Formula & Symmetry & Case & Functional & Remark & Result \\
\hline
In$_{3}$BN$_{4}$ & #215 & - & MACE-MPA-0 (machine-learned potential) & - & lowest ω$_{opt}$(Γ) (< 0 if imaginary) 113.8 cm^-1 \\
CuZn$_{2}$AlS$_{4}$ & #121 & - & r2SCAN meta-GGA & - & computed band-gap energy 2.20 eV \\
LiAgPb$_{2}$Br$_{6}$ & #146 & at the lattice parameters of LiAgPb$_{2}$Cl$_{6}$ & PBE0-1/3 & - & computed band-gap energy 5.13 eV \\
ZnPbF$_{6}$ & #148 & uniaxial [1$\bar{1}$00] strain of +3% & HSE06 hybrid DFT & without LO-TO splitting & maximum zone-center phonon frequency (no LO-TO splitting) 584 cm^-1 \\